Computed values

Calculations on neutral Cu_Pd in TaPd2Cu [No. 139] (32 atoms per supercell) with optB88-vdW yield a density of states within about 0.4 eV of the Fermi energy of 0.607 states/eV per atom.
Calculations on YAg2Al [No. 225] with r²SCAN+rVV10 (remark: doubtful: it includes the strain energy of another functional's geometry) yield a formation energy from the elements of -0.3 eV/atom.